Simulation summary

ordered In0.5Al0.5BN2 (R3m) by DFT (PBEsol) (remark: without LO-TO splitting) -> top optical phonon 1204 cm-1
ordered Ga0.5In0.5BAs2 (P4/mmm) by PET-OMAD-S (machine-learned potential) (remark: without LO-TO splitting) -> top optical phonon 283 cm-1
NiPtFeMn (Pmmm) by SevenNet-l3i5 (machine-learned potential) (remark: without LO-TO splitting) -> top optical phonon 230 cm-1
Ir2Si (P6_3/mmc), at 5 GPa by DFT (PBEsol) (remark: without LO-TO splitting) -> top optical phonon 377 cm-1
LiBiO3 (lithium bismuthate) (R-3) by SevenNet-0+D3(BJ) (machine-learned potential) (remark: without LO-TO splitting) -> top optical phonon 538 cm-1
ordered Hf0.5Zr0.5O2 (P-4m2), -0.8% biaxial strain in the (001) plane by DFT (PBE) (remark: without LO-TO splitting) -> top optical phonon 657 cm-1
Nb2TaP3 (C2) by PET-OMAD-S (machine-learned potential) (remark: without LO-TO splitting) -> top optical phonon 396 cm-1
D022 titanium trialuminide, -0.8% uniaxial strain along [110] by DFT (LDA) (remark: without LO-TO splitting) -> top optical phonon 370 cm-1